Formula & Space group & Theory & G [GPa] & E-modulus [GPa] \\
\hline
scandium palladium silicide ScPdSi & Pnma & r2SCAN & 52 & 137 \\
NdSCl & P2$_1$/c & r2SCAN+rVV10 & 22 & 57 \\
nickel manganese oxide Ni$_2$Mn$_3$O$_8$ & C2/m & r2SCAN+U+rVV10 & 81 & 209 \\
rock-salt mercury sulfide & - & r2SCAN & 13 & 36 \\
copper scandium selenide Cu$_3$ScSe$_3$ & R$\bar{3}$ & r2SCAN & 33 & 86 \\
La$_2$SiP & Cmcm & r2SCAN & 40 & 101 \\
yttrium copper gold antimonide Y$_4$Cu$_2$AuSb$_8$ & P$\bar{4}$m2 & r2SCAN+rVV10 & 31 & 83 \\
thallium yttrium telluride TlYTe$_2$ & R$\bar{3}$m & r2SCAN+rVV10 & 22 & 55 \\
magnesium metaborate (MgB$_2$O$_4$) & C2/c & LDA & 108 & 269 \\
CuAu-I-type MnPd & - & r2SCAN & 73 & 188 \\
copper manganese gallium sulfide CuMnGaS$_3$ & I$\bar{4}$2d & r2SCAN & 29 & 78 \\
cobalt pyrovanadate (Co$_2$V$_2$O$_7$) & P2$_1$/c & r2SCAN & 52 & 135 \\
Cr3O8 & C2/m & r2SCAN+U+rVV10 & 25 & 60 \\
Au$_2$O(SeO$_3$)$_2$ & Pba2 & r2SCAN+rVV10 & 17 & 46 \\
potassium scandium fluoride KSc$_2$F$_7$ & Cmmm & r2SCAN & 38 & 99 \\
defect chalcopyrite CdAl$_2$Te$_4$ & - & r2SCAN+rVV10 & 18 & 46 \\
lead tin telluride Pb$_3$SnTe$_4$ & R$\bar{3}$m & r2SCAN+rVV10 & 28 & 71 \\
rubidium niobium selenide RbNb$_6$Se$_8$ & P$\bar{3}$ & r2SCAN+rVV10 & 55 & 137 \\
potassium mercury antimonide KHgSb & P6$_3$/mmc & r2SCAN+rVV10 & 17 & 41 \\
PbTeO3 & P41 & r2SCAN+rVV10 & 25 & 64 \\
intermetallic Hf$_3$Co$_2$In$_3$ & P$\bar{6}$2m & PBEsol & 67 & 172 \\
intermetallic LiAu$_3$Sn$_4$ & P6$_3$mc & r2SCAN & 23 & 62 \\
barium magnesium vanadium oxide BaMg$_2$V$_2$O$_8$ & I4$_1$/acd & r2SCAN+U & 54 & 135 \\
Bi2MgSnO6 & R3 & r2SCAN+rVV10 & 48 & 124 \\